Simulation summary

Crystal, Space group, System, Functional, Remark, Result
"Pmmn Cu3Al(001) on P-3m1 MgBr2(0001), fit 2", -, -, r²SCAN+rVV10, this method failed a lab check: work of separation, work of separation 0.284 J/m^2
Im-3m Fe(110) on P31c Si3N4(10-10), -, -, r²SCAN+rVV10 with HSE06 band edges, this method failed a lab check: a barrier's change between two metals on one substrate, φBn 3.75 eV; φBp 2.40 eV
CsCl-type PrCd(110) on an orthorhombic Sb2S3(100) substrate, -, -, r²SCAN+rVV10 with HSE06 band edges, this method failed a lab check: a barrier's change between two metals on one substrate; 4f levels left out, φBn 0.324 eV; φBp 1.46 eV
orthorhombic CaCo2O4, "Pnma, no. 62", -, r²SCAN, -, mass density 5.66 g/cm^3; energy relative to competing phases 33 meV per atom; cohesion energy 5.16 eV/atom
"Fm-3m Co2FeAl(110) on Pnma SrSnO3(001), fit 2", -, -, r²SCAN+rVV10 with HSE06 band edges, this method failed a lab check: a barrier's change between two metals on one substrate, φBn -0.107 eV; φBp 3.68 eV
α-Ti2Se(010) on a trigonal MgBr2(0001) substrate, -, -, r²SCAN+rVV10, -, minimum distance across the interface d_min 2.90 Å
rutile IrO2(110) on a NaCl-type ThGe(100) substrate, -, -, r²SCAN+rVV10, -, work of separation 3.98 J/m^2; minimum distance across the interface d_min 2.33 Å; Φ(IrO2) − Φ(ThGe) 2.18 eV
amorphous SiO2/HfO2 gate stack with 75% Cs–25% Rb oxide dipole layer, -, -, r²SCAN, a learned potential made the glass, increase in total thickness (Δd) 3.71 Å; (E − E_crystalline oxide) per cation -1.60 eV
L12 Ni3Ge, "Pm-3m, no. 221", partner: Cu(001), r²SCAN+rVV10, -, DFT (r2SCAN+rVV10) work of adhesion to the copper (001) surface 3.64 J/m^2; r2SCAN+rVV10 wetting ratio with Cu(001) 0.89
Cmce Ga(111) on R-3m NaScO2(10-14), -, -, r²SCAN+rVV10, this method failed a lab check: work of separation, work of separation 0.786 J/m^2
β-Ta2N(10-10) on a rhombohedral InGaZnO4(11-20) substrate, -, -, r²SCAN+rVV10 with HSE06 band edges, this method failed a lab check: a barrier's change between two metals on one substrate, φBn -0.245 eV; φBp 3.23 eV
Fm-3m Ag(100) on Pm-3m NbO(100), -, -, r²SCAN+rVV10, -, work of separation 2.72 J/m^2; minimum distance across the interface d_min 2.58 Å; Φ(Ag) − Φ(NbO) 0.985 eV